Simulation summary

r²SCAN run on Sr2FeO2Cl2 [No. 139] finished: formation energy from the elements = -2.47 eV atom⁻¹
PET-OMat-S (machine-learned potential) run on Cs4PI [R-3m] finished: formation energy from the elements = -0.67 eV atom⁻¹